{"formula": "Ag3SnP7", "sg": "P21/m, #11", "case": "(010) surface plane, film thickness 16.5 Å", "xc": "DFT-LDA", "IP [eV]": 5.30}